Simulation summary

r2SCAN meta-GGA run on Pd5Mg (space group C2/m) finished: mean distance from the Mg site to its 12 nearest neighbours = 2.774 Å